compound	symmetry	method	heat of formation [eV per atom]	observed
CdTiGeO₅	No. 15	r2SCAN meta-GGA	-2.26	-
CrPtSb	No. 216	r2SCAN meta-GGA	-0.34	-
Na₂FeGeS₄	No. 82	r2SCAN meta-GGA	-0.88	-
Cs₂CaOsO₆	No. 225	DFT (PBE)	-1.68	-
MnRu₃C	No. 221	DFT (PBE)	0.19	-
LuTiF₆	No. 225	r2SCAN meta-GGA	-3.97	-
NaCo₂RuO₆	No. 148	r2SCAN+rVV10	-1.37	-
ordered Cs₀.₅Rb₀.₅F₂	No. 141	PBE0	-1.87	-
V₄Se₄S₅I₄	No. 129	r2SCAN+rVV10	-0.72	-
BaZn₂(PO₄)₂	No. 150	DFT-LDA	-2.58	-
Bi₂Cu₇S₇	No. 160	r2SCAN meta-GGA	-0.26	-
tetragonal lithium amide	-	HSE06 hybrid DFT	-0.53	formation enthalpy -179.6 kJ/mol